Calculated properties

Task: estimate the r2SCAN+rVV10 result for the (0001) surface of Ta3C2S2 (R-3m).
Answer: surface energy 0.22 J/m^2

Q: What does r2SCAN+rVV10 give for the (101) surface plane of thallium tin bromide (TlSn2Br5) (#33) (remark: perhaps lowered by a distortion)?
A: The surface energy is 0.28 J/m^2.

Task: estimate the PBEsol result for the (100) surface plane of intermetallic Ca5Sm2Rh (#11).
Answer: surface energy 0.57 J/m^2

Q: What does r²SCAN give for the (211) surface of ScCo4In (F-43m)?
A: The surface energy is 1.97 J/m^2.

Q: What does r²SCAN give for the (021) surface of Hf2ZrN (Cmmm)?
A: The surface energy is 2.19 J/m^2.

Q: What does r²SCAN give for the (01-15) surface plane of Sc2HfB4N (#166)?
A: The surface energy is 2.68 J/m^2.

Q: What does r²SCAN give for the (001) surface plane of potassium indium antimonide (KInSb4) (#62)?
A: The surface energy is 0.38 J/m^2.

Task: estimate the r²SCAN result for the (001) surface of Pb2ZrTiO6 (I4mm) (remark: may be polar).
Answer: surface energy 1.49 J/m^2